According to LAK on r²SCAN geometries, an O atom (bonded to 2 In, 1 Ga and 1 Zn at 1.82 to 2.45 Å) in amorphous In-Ga-Zn oxide (In:Ga:Zn = 5:1:6) (defect-free, quenched sample 4) (remark: such values missed their lab check; a learned potential made the glass) has a ¹⁷O quadrupolar coupling constant C_Q of 3.80 MHz.